An O atom (bonded to 2 Ga and 1 Zn; to 1 In, 2 Ga and 1 Zn without the defect; 2.62 Å from the defect) at an O vacancy (charge 0; the missing O was bonded to 2 Ga and 1 Zn; nearest metals Ga at 2.3 Å, Zn at 2.7 Å, Ga at 3.1 Å, Ga at 3.2 Å and Zn at 3.5 Å) in amorphous InGaZnO4 was studied in HSE06 on r2SCAN geometries (remark: such values missed their lab check; a learned potential made the glass; includes a lasting rearrangement of the glass), where its ¹⁷O quadrupolar coupling constant C_Q equals 5.45 MHz.

Si–Si bond rupture in aqueous medium with OH⁻ as the etching species (silicon represented by the cluster SiH2(OH)–SiH2F) (3 additional explicit H₂O, etchant at 1 mol L⁻¹, associative reaction path) was studied in LC-ωPBE-D3(BJ)/SMD//B3LYP-D4 (remark: this method missed its lab check), where its G(reactant complex) − G(separated reactants) at 25 °C equals -7.3 kJ mol⁻¹, its activation free energy ΔG‡ from the isolated reactants to TS1 at 25 °C (H transfer with formation of the Si-O bond) equals 37.8 kJ mol⁻¹, its free-energy difference at 25 °C (first intermediate, an adduct, minus separated reactants) equals -0.7 kJ mol⁻¹, its Gibbs free energy of TS2 (Si–Si bond cleavage) relative to the separated reactants at 25 °C equals 34.8 kJ mol⁻¹, its ΔG(separated reactants → Int2) at 25 °C, with the bond cleaved and a new substituent on the central atom equals 5.4 kJ mol⁻¹ and its ΔG‡ for H transfer via TS3 measured from the separated reactants at 25 °C equals 5.4 kJ mol⁻¹.

the gas-phase reaction VBr4 → VBr3 + Br was studied in a collision-limit estimate on ωB97M-V//PBE0-D3(BJ) (remark: not checked against measurements; unsure, as CCSD(T) disagrees; the program warned about an electronic state), where its log10 of the upper-bound first-order rate constant (s⁻¹) in the high-pressure limit at 200 °C equals -4.8, its log10 of the upper-bound first-order rate constant (s⁻¹) in the high-pressure limit at 300 °C equals -1.0 and its log10 of the upper-bound first-order rate constant (s⁻¹) in the high-pressure limit at 400 °C equals 1.8.

Within transition-state theory on r2SCAN+rVV10, the reaction HfCl4 → HfCl3* + Cl* at a full inhibitor layer of acetylacetone (enol) (bound by Hacac → C5H7O2* + ½ H2; 2.7 per nm²) on bare W(110) slab (A = 1.48 nm², P = 10 Pa) (remark: not checked against measurements; from a constrained structure, not a true saddle; the product can fall back, so it assumes a further step that takes 1 s; the top may be a constrained point on the way into the layer; with estimated vibrations) is found to have a log10 of the net rate per site in s⁻¹ at 150 °C, for this reaction in the absence of competing ones of -12.2, a log10 of the net rate per site in s⁻¹ at 250 °C, for this reaction in the absence of competing ones of -12.5 and a log10 of the net rate per site in s⁻¹ at 350 °C, for this reaction in the absence of competing ones of -12.7.

Within r²SCAN, an In atom (bonded to 5 O; 3.04 Å from the defect) at interstitial H (charge -1; as H on metal; nearest metals In at 1.8 Å, In at 1.9 Å, Zn at 2.9 Å, In at 3.0 Å and Zn at 3.4 Å) in amorphous oxide of In and Zn in the atomic ratio 2:1 (remark: such values missed their lab check, which had only other elements; a learned potential made the glass; usually not the lowest form at this charge) is found to have a C_Q(¹¹⁵In) of 109 MHz and a ηQ of 0.76.

Within r2SCAN+rVV10, a freestanding Hf0.5Zr0.5O2 membrane with (001) faces and 6 cation layers, derived from the polar oIII polymorph (Pca2_1) (polar axis c, Hf and Zr in alternate planes, 1×2 cell, with 2 × (OH⁻ added on the positive face and H⁺ added on the negative face), doped with 2 La for Hf and 1 O vacancy per 53 Å² cell, dopants in the middle layers) (remark: not checked against measurements; the doped film is only metastable) is found to have a La dopant formation energy with hexagonal La2O3 as source and monoclinic HfO2 as sink of 0.449 eV per La.

One impact of a neutral 14 eV Ar atom on (0001) surface of graphite (incidence angle 60° from the surface normal, impact parameters 1.79 and 1.37 Å to two top-layer C atoms, slab at 0 K, depth measured from the topmost host atom, positive inward) was studied in r2SCAN molecular dynamics (remark: one trajectory, not a mean), where its projectile depth in the 1.3 fs snapshot equals -3.40 Å, its projectile depth in the 9.2 fs snapshot equals -3.07 Å, its projectile depth in the 17.1 fs snapshot equals -2.75 Å, its projectile depth in the 25.1 fs snapshot equals -2.44 Å, its projectile depth in the 33.3 fs snapshot equals -2.17 Å and its projectile depth in the 42 fs snapshot equals -1.97 Å.

the third intermediate in the aqueous cleavage of the Ge-O bond of GeF3-OGe(OH)3 (a cluster model of GeO2) by H3PO4 (3 further explicit waters, etchant at 1 mol/L, associative path; at this point: adduct) was studied in ωB97M-V/SMD//B3LYP-D4, where its Wiberg bond index of the Ge–O bond to the leaving group equals 0.41, its IAO net charge q(Ge) of the central atom equals 1.82 e and its intrinsic atomic orbital (IAO) charge of the departing oxygen equals -0.79 e.

Within r2SCAN+rVV10, HCHO on α-cristobalite SiO2(101) with 2.4 trimethylsiloxy and 2.4 OH groups per nm² (undissociated, 0.61 molecules/nm²) (remark: distant slab atoms move, so it may depend on the cell's size; one of several forms of this termination; at best metastable, as a reacted form is lower in r2SCAN+rVV10) is found to have a shortest H-bond distance r(H···O), surface-donated of 1.69 Å, a largest C-O bond length change, adsorbed minus free molecule of 0.014 Å and a largest C-H bond length change, adsorbed minus free molecule of -0.009 Å.

Within ωB97M-V//ωB97X-D3(BJ), the gas-phase dissociation La(iPrCp)2⁻ → La(iPrCp) + iPrCp⁻ (remark: not checked against measurements; a ground state's spin is unsure; spin-contaminated) is found to have a dissociation energy at 0 K of 2.95 eV.

Within PBEsol, wurtzite GaN with Sc on 41.7% of the cation sites, with the dopants filling whole columns along c (stress-free, Ga28Sc20N48 cell, single domain) (remark: not checked against measurements) is found to have a piezoelectric constant e33 of 1.93 C/m², a piezoelectric constant e31 of -0.54 C/m², a piezoelectric constant e15 of -0.25 C/m² and an e31,f of -1.70 C/m².

wurtzite-structure AlN with 4.17% of its cation sites occupied by B ((0001) thin film, 0% epitaxial strain, one Al46B2N48 SQS supercell, lowest unconstrained path found for ferroelectric switching of 48 f.u.) was studied in HSE06 on r2SCAN+rVV10 geometries, where its computed band gap (at the transition state) equals 5.22 eV.